| compound | symmetry | functional | result | measured |
|---|---|---|---|---|
| KBiW2O8 | C2/c | r2SCAN | crystallographic density D$_x$ 7.46 g/cm³; energy above the convex hull of competing phases -13 meV atom⁻¹; cohesive energy of the solid 5.67 eV/atom | density = 7.57 g/cm³ (single crystal) |
| Sr$_2$Pd$_6$Ge | C2/m, No. 12 | r2SCAN | crystallographic density D$_x$ 8.57 g/cm³; energy above the convex hull of competing phases 24 meV atom⁻¹; cohesive energy of the solid 4.17 eV/atom; DOS at the Fermi level 0.25 per eV per atom | - |
| HfZr$_3$N$_4$ | Cmmm, No. 65 | r2SCAN | crystallographic density D$_x$ 8.83 g/cm³; energy above the convex hull of competing phases 33 meV atom⁻¹; cohesive energy of the solid 7.25 eV/atom; DOS at the Fermi level 0.32 per eV per atom | - |
| Ga$_2$GeSe | I$\bar{4}$2d, No. 122 | r2SCAN | crystallographic density D$_x$ 5.09 g/cm³; energy above the convex hull of competing phases -6 meV atom⁻¹; cohesive energy of the solid 3.37 eV/atom | - |
| ThCu$_3$ | P6$_3$/mmc, No. 194 | r2SCAN | crystallographic density D$_x$ 9.84 g/cm³; energy above the convex hull of competing phases 76 meV atom⁻¹; cohesive energy of the solid 4.49 eV/atom; DOS at the Fermi level 0.48 per eV per atom | - |
| anatase titanium dioxide | I4$_1$/amd, No. 141 | r2SCAN | crystallographic density D$_x$ 3.88 g/cm³; energy above the convex hull of competing phases -151 meV atom⁻¹; cohesive energy of the solid 6.78 eV/atom | density = 3.9 g/cm³ (anatase), cohesive energy = 6.5625 eV per atom (anatase, 0 K) |
| CaAl2Si2-type BaMg2As2 | P-3m1 | r²SCAN+rVV10 | crystallographic density D$_x$ 4.17 g/cm³; energy above the convex hull of competing phases -127 meV atom⁻¹; cohesive energy of the solid 3.55 eV/atom | - |
| Sc$_5$Te$_8$ | C2/m, No. 12 | r2SCAN | crystallographic density D$_x$ 5.16 g/cm³; energy above the convex hull of competing phases 29 meV atom⁻¹; cohesive energy of the solid 4.30 eV/atom; DOS at the Fermi level 0.30 per eV per atom | - |
| Ag2CdGeS4 | Pc | r2SCAN | crystallographic density D$_x$ 4.76 g/cm³; energy above the convex hull of competing phases -13 meV atom⁻¹; cohesive energy of the solid 3.26 eV/atom | Ag2CdGeS4 (orthorhombic): density = 4.827 g/cm³ (calculated from X-ray cell) |
| thiospinel CoRh$_2$S$_4$ | Fd$\bar{3}$m, No. 227 | r2SCAN | crystallographic density D$_x$ 5.51 g/cm³; energy above the convex hull of competing phases -18 meV atom⁻¹; cohesive energy of the solid 4.53 eV/atom | - |
| SiSe | Cmc21 | r²SCAN+D4 | crystallographic density D$_x$ 3.61 g/cm³; energy above the convex hull of competing phases 48 meV atom⁻¹ | - |
| Hf$_2$ZrN$_4$ | Pnma, No. 62 | r2SCAN | crystallographic density D$_x$ 10.30 g/cm³; energy above the convex hull of competing phases 58 meV atom⁻¹; cohesive energy of the solid 7.19 eV/atom | - |